Computed values

Task: estimate the optB88-vdW//r²SCAN+rVV10 result for Mo(CO)6 adsorbed on a full inhibitor layer of butylamine (bound by BuNH2 → C4H10N* + ½ H2; 5.9 per nm²) on clean molybdenum (110) surface (A = 1.54 nm² per cell) (remark: not checked against measurements).
Answer: energy of molecular adsorption, with negative values meaning bound -0.50 eV

Task: estimate the ωB97M-V//r²SCAN+rVV10 result for H2 adsorbed on amorphous SiO2 with 4.1 OH per nm², carrying the product of O-H* + RuCpEt(CO)2 → O-Ru(C5H5)(CO)2* + C2H6 (A = 1.45 nm² per cell) (remark: not checked against measurements; one patch of a glass that a learned potential made; the precursor's own reaction is doubtful; the slab has a lower form).
Answer: energy of molecular adsorption, with negative values meaning bound -0.10 eV

Q: What does rev-vdW-DF2//r²SCAN+rVV10 give for tricarbonyl(trimethylenemethane)ruthenium adsorbed on a full inhibitor layer of HCOOH (bound by HCOOH → CHO2* + ½ H2; 7.6 per nm²), less one molecule per cell, on clean ruthenium (0001) surface (A = 1.57 nm² per cell) (remark: not checked against measurements; the inhibitors move aside, over an unknown barrier)?
A: The energy of molecular adsorption, with negative values meaning bound is -0.54 eV.

Task: estimate the rev-vdW-DF2//r²SCAN+rVV10 result for bis(cyclopentadienyl)ruthenium adsorbed on a full inhibitor layer of butanal (bound by butanal → C4H8O*; 0.9 per nm²) on a-Si3N4 surface bearing 4.3 NH2 groups and 4.3 NH groups per nm² (A = 1.16 nm² per cell) (remark: not checked against measurements; one patch of a glass that a learned potential made; the slab has a lower form).
Answer: energy of molecular adsorption, with negative values meaning bound -0.79 eV

Task: estimate the rev-vdW-DF2//r²SCAN+rVV10 result for tetrakis(dimethylamido)hafnium adsorbed on a full inhibitor layer of trimethoxy(phenyl)silane (bound by SiPh(OMe)3 + H* → SiC8H11O2* + CH4O; 2.5 per nm²) on amorphous HfO2 with 6.7 OH per 100 Å² of surface (A = 1.19 nm² per cell) (remark: not checked against measurements; one patch of a glass that a learned potential made).
Answer: energy of molecular adsorption, with negative values meaning bound -0.71 eV

Task: estimate the optB88-vdW//r²SCAN+rVV10 result for bis(diethylamino)silane adsorbed on a full inhibitor layer of butanethiol (bound by BuSH → C4H9* + S* + ½ H2; 2.7 per nm²), less one molecule per cell, on clean tungsten (110) surface (A = 1.48 nm² per cell) (remark: not checked against measurements).
Answer: energy of molecular adsorption, with negative values meaning bound -2.70 eV

Task: estimate the optB88-vdW//r²SCAN+rVV10 result for methoxo(methyl)bis(methylcyclopentadienyl)hafnium adsorbed on bare amorphous Al2O3 substrate (A = 1.11 nm² per cell) (remark: not checked against measurements; one patch of a glass that a learned potential made; the adsorbed molecule has a nearly broken bond).
Answer: energy of molecular adsorption, with negative values meaning bound -2.86 eV

Task: estimate the r²SCAN+rVV10 result for bis(ethylcyclopentadienyl)ruthenium adsorbed on a full inhibitor layer of 1,2,4-triazole (bound by triazole → C2H2N3* + ½ H2; 5.6 per nm²), less one molecule per cell, on clean TiN (100) facet (A = 1.78 nm² per cell) (remark: not checked against measurements).
Answer: energy of molecular adsorption, with negative values meaning bound -0.92 eV